When gaseous Rh(allyl) (name: (allyl)rhodium) is calculated with ωB97X-D3(BJ), the length of the shortest bond between central Rh and ligand C is 2.028 angstrom and the maximum Rh–C distance (central atom to ligand) is 2.045 angstrom.

We ran ωB97X-D3(BJ) on gaseous RhCp(NH3)⁻ (doublet, rearranged, anion of: ammine(cyclopentadienyl)rhodium) (remark: the ion is at best metastable) and found that its shortest Rh–C interatomic distance is 2.240 angstrom and its R_Rh–N is 2.134 angstrom.

When gaseous RhCp(NCMe)⁻ (doublet, anion of: (acetonitrile)(cyclopentadienyl)rhodium) is calculated with ωB97X-D3(BJ), the length of the shortest bond between central Rh and ligand C is 2.277 angstrom, the maximum Rh–C distance (central atom to ligand) is 2.377 angstrom, the R_Rh–N is 1.923 angstrom and the Cp–Rh–N bond angle is 159 degrees.

When gaseous Rh(C5Me5)(cod) (cod: 1,5-cyclooctadiene) is calculated with PBE0-D3(BJ), the d_min(Rh-C), central atom to ligand is 2.095 angstrom, the longest Rh–C coordination distance at the Rh center is 2.269 angstrom, the IAO atomic charge at the Rh center is 0.72 e and the q(Rh) of the central atom from Bader analysis is 0.48 e.

We ran PBE0-D3(BJ) on gaseous RhCp(CO)(SMe2) and found that its d_min(Rh-C), central atom to ligand is 1.810 angstrom, its longest Rh–C coordination distance at the Rh center is 2.291 angstrom, its r(Rh-S) between the central atom and the ligand is 2.266 angstrom, its IAO atomic charge at the Rh center is 0.38 e and its q(Rh) of the central atom from Bader analysis is 0.35 e.

When gaseous RhCp(NMe3)⁻ (doublet, anion of: (cyclopentadienyl)(trimethylamine)rhodium) is calculated with ωB97X-D3(BJ) (remark: a ground state's spin is unsure; the ion is at best metastable), the length of the shortest bond between central Rh and ligand C is 2.228 angstrom, the maximum Rh–C distance (central atom to ligand) is 3.038 angstrom, the R_Rh–N is 2.191 angstrom and the Cp–Rh–N bond angle is 146 degrees.

We ran ωB97X-D3(BJ) on gaseous Rh(EtCp)(CO)2⁺ (doublet, cation of: dicarbonyl(ethylcyclopentadienyl)rhodium) and found that its length of the shortest bond between central Rh and ligand C is 1.958 angstrom, its maximum Rh–C distance (central atom to ligand) is 2.257 angstrom, its C-Rh-C bond angle is 96 degrees and its C-Rh-EtCp angle is 130 degrees.

We ran ωB97X-D3(BJ) on gaseous RhCp(PH3)⁻ (doublet, anion of: (cyclopentadienyl)(phosphine)rhodium) and found that its length of the shortest bond between central Rh and ligand C is 2.335 angstrom, its maximum Rh–C distance (central atom to ligand) is 2.395 angstrom, its R_Rh–P is 2.132 angstrom and its Cp–Rh–P bond angle is 152 degrees.

We ran ωB97X-D3(BJ) on gaseous RhCp(NCMe) (name: (acetonitrile)(cyclopentadienyl)rhodium) and found that its length of the shortest bond between central Rh and ligand C is 2.216 angstrom, its maximum Rh–C distance (central atom to ligand) is 2.327 angstrom, its R_Rh–N is 2.055 angstrom and its Cp–Rh–N bond angle is 145 degrees.

We ran ωB97X-D3(BJ) on gaseous Rh(EtCp)(C2H4)2⁻ (doublet, anion of: (ethylcyclopentadienyl)bis(ethylene)rhodium) (remark: the ion is at best metastable) and found that its length of the shortest bond between central Rh and ligand C is 2.079 angstrom, its maximum Rh–C distance (central atom to ligand) is 2.686 angstrom, its C2H4-Rh-C2H4 angle is 101 degrees, its smallest C2H4-Rh-EtCp angle is 129 degrees and its largest C2H4-Rh-EtCp angle is 130 degrees.